Computed values

According to PBEsol, Li3MoO3F3 [R3] (under 4.5 GPa pressure) has a static dielectric constant of 9.1.
According to PBEsol, RbHgScF6 [P312] (-1.2% [11-20] uniaxial strain) has a static dielectric constant of 8.0.
At the PBEsol level, Ag2GaBS4 [I-4] shows a static dielectric constant of 10.3.
At the PBEsol level, RbCdYCl6 [P312] shows a static dielectric constant of 6.8.
At the PBEsol level, Sr3CaCl8 [Pm-3m] shows a static dielectric constant of 8.5.
According to PBEsol, SrV2PdS8 [P-3] (remark: doubtful) has a static dielectric constant of 29.1.
According to r2SCAN, LaLu3O6 [Pmn2_1] (biaxially strained by -1% in the (100) plane) has a static dielectric constant of 24.3.
At the PBEsol level, Sr2ScNbO6 [Fm-3m] (on the lattice of Sr2AlNbO6) (remark: doubtful: two programs disagree under PBEsol) shows a static dielectric constant of 93.1.
At the r2SCAN level, NaLiGeF6 [P312] shows a static dielectric constant of 4.7.
According to r²SCAN+D3(BJ), CdHgZn2S4 [I-42m] (on the lattice of MgHgZn2S4) has a static dielectric constant of 10.4.
According to PBEsol, CaMgAsO4F [C2/c] (at 8 GPa) has a static dielectric constant of 10.2.
According to r2SCAN, CaMg5Se6 [C2/m] (+1% biaxial strain in the (100) plane) has a static dielectric constant of 18.9.
At the PBEsol level, Sr2ThLi2Te5 [C2/m] (remark: doubtful) shows a static dielectric constant of 16.5.
At the PBEsol level, Rb2NaLiZn2O4 [Cm] shows a static dielectric constant of 11.3.
According to r2SCAN, InVO4 [Cmcm] (+0.75% biaxial strain in the (100) plane) has a static dielectric constant of 8.9.
According to PBEsol, KIn4I5 [I4/m] has a static dielectric constant of 20.3.
At the PBEsol level, zirconium germanate (ZrGeO4) [Cmmm] shows a static dielectric constant of 24.4.
At the PBEsol level, magnesium metavanadate (MgV2O6) [C2/m] (biaxially strained by -0.8% in the (001) plane) (remark: doubtful: this method may have relaxed the cell to another structure than the given one) shows a static dielectric constant of 11.4.
At the r2SCAN level, MgCdZnSe3 [Imm2] shows a static dielectric constant of 8.7.
According to r2SCAN, MgBeGe2As4 [I-4] (remark: doubtful) has a static dielectric constant of 12.8.
At the PBEsol level, K3SbTe3 [R3m] (remark: doubtful) shows a static dielectric constant of 9.7.
At the r2SCAN level, Rb2K2AuICl2 [P2/m] shows a static dielectric constant of 5.9.
At the PBEsol level, InAlPAs [P3m1] (+1.5% shear strain between [1-100] and [0001]) (remark: doubtful) shows a static dielectric constant of 12.7.
According to r2SCAN, Be4Se3O [P-43m] (constrained to the Be4S3O lattice) has a static dielectric constant of 8.0.
At the PBEsol level, double perovskite strontium aluminum tantalate [Fm-3m] (biaxially strained by +2% in the (110) plane) shows a static dielectric constant of 31.3. When unstrained Sr2AlTaO6 (Fm-3m) is measured, the static permittivity is 12.
At the r²SCAN+D3(BJ)-ATM level, Sn3GeO8 [P-4m2] ((110) biaxial strain, ε∥ = +2%, ε⊥ = 0) shows a static dielectric constant of 29.6.
According to PBEsol, RbKSc2S4 [P-6m2] has a static dielectric constant of 14.2.
According to PBEsol, RbRhS2 [P-3m1] (remark: doubtful) has a static dielectric constant of 12.1.
According to r²SCAN+D3(BJ)-ATM, Li2CdI4 [P-42m] (-1.2% biaxial strain in the (001) plane) has a static dielectric constant of 5.6.
At the r²SCAN+D3(BJ)-ATM level, Fr2LuAgBr6 [Fm-3m] (-1.5% [110] uniaxial strain) shows a static dielectric constant of 8.5.
At the AM05 level, SrMgO2 [P4/nmm] (constrained to the BaMgO2 lattice) shows a static dielectric constant of 75.1.
According to PBEsol, RbLiTeCl6 [P312] has a static dielectric constant of 8.4.